Computed values

1. KNa2SbSeS3 (Cm, no. 8): PET-OMAD-S+D3(BJ) (machine-learned potential) formation energy -0.90 eV/atom
2. ZrCuSi2 (P4/nmm): DFT-HSE06 formation energy -0.56 eV/atom
3. GaAlBSb3 (C2221, no. 20): PET-MAD-S 1.6 (machine-learned potential) formation energy 0.02 eV/atom
4. NaC2S2 (C2/m, no. 12): DFT-PBEsol formation energy -0.08 eV/atom
5. Ru2Ni2Co (Immm): PET-OMat-S (machine-learned potential) formation energy 0.12 eV/atom
6. TaIrCo4 (F-43m, no. 216): DFT-PBEsol formation energy -0.21 eV/atom
7. NbNiGe (P63mc, no. 186): DFT (LDA) formation energy -0.48 eV/atom
8. AsPTe3 (Cm, no. 8): DFT (LDA) (remark: doubtful: it includes the strain energy of another functional's geometry) formation energy 0.07 eV/atom
9. Pb4GeSe3Te2 (R3m, no. 160): DFT-r2SCAN formation energy -0.47 eV/atom
10. Zr3Zn (Pmmm): DFT-r2SCAN formation energy -0.10 eV/atom
11. GeSc2STe3 (R3m, no. 160): rVV10 formation energy -1.04 eV/atom
12. Rb2HfF6 (Fm-3m, no. 225): DFT-r2SCAN formation energy -3.70 eV/atom
13. Ti2IrAg (P4/mmm, no. 123): DFT-r2SCAN formation energy -0.38 eV/atom
14. TiCu2Pt2 (I4/mmm, no. 139): DFT-PBEsol formation energy -0.28 eV/atom
15. YFe2SiP (I4mm, no. 107): vdW-DF2 formation energy -0.69 eV/atom
16. TiNb5N6 (P-62m, no. 189): PET-OMat-S (machine-learned potential) formation energy -1.18 eV/atom
17. CoNiZnSi (F-43m, no. 216): DFT-HSE06 (remark: doubtful) formation energy -0.37 eV/atom
18. yavapaiite-type BaZrP2O8: DFT (LDA) (remark: doubtful: it includes the strain energy of another functional's geometry) formation energy -3.13 eV/atom
19. Hf3TiN4 (Pmm2, no. 25): WC (remark: doubtful: it includes the strain energy of another functional's geometry) formation energy -1.80 eV/atom
20. Ru3CuAl4 (Pmmm, no. 47): DFT-HSE06 (remark: doubtful: it includes the strain energy of another functional's geometry) formation energy -0.81 eV/atom
21. Si5C3Ge2 (Imm2): SevenNet-l3i5 (machine-learned potential) formation energy 0.07 eV/atom
22. InAl3PSb3 (R3m): r2SCAN+rVV10 formation energy -0.28 eV/atom
23. Pb4SiGe5 (Cm): PET-OMat-S (machine-learned potential) formation energy 0.24 eV/atom
24. CsPbCO3F (P-6m2, no. 187): DFT-HSE06 formation energy -1.85 eV/atom